Computed values

Formula, Space group, Case, Theory, Remark, WF [eV]
(110) Hf2ZrTaSi2 surface, Fmm2, 4.5-Å-thick slab, DFT-HSE06, -, 3.77
(001) UWC2 surface, Pnma, 16.5-Å-thick slab, DFT-r2SCAN, -, 4.88
(110) NbRhCuIn surface, F-43m, 11.1-Å-thick slab, DFT-r2SCAN, -, 4.43
LaTlI, -, "neutral I antisite on the Tl site (ITl) in a sheet, 24-site supercell", optB88-vdW, doubtful, 4.32
(100) SrCa2Ga2 surface, I4/mmm, 7.3-Å-thick slab, HSEsol, -, 2.91
(11-20) HfTiN surface, P3m1, 6.2-Å-thick slab, HSEsol, -, 3.16
Mg4Ag5Bi, P4/mmm, "(110) surface, 7.1 Å film", r2SCAN+D4+SOC, -, 4.00
TaPtS2Se2, Cm, "two-dimensional crystal, 2-layer slab", HSE06+D3(BJ), doubtful, 4.72
(110) CoCrP2 surface, Pmc21, 8.2-Å-thick slab, DFT-PBEsol, -, 5.09
(11-20) Hf2Ta2C3 surface, R3m, 6.4-Å-thick slab, DFT-HSE06, -, 3.35
Pd2AgSb, -, "(110) film, about 9 Å thick (on the ordered crystal's own axes), with Au for the outermost Ag", mBEEF, -, 4.99
(001) Ti5Ni6Al surface, Immm, 17.9-Å-thick slab, DFT-r2SCAN, -, 4.04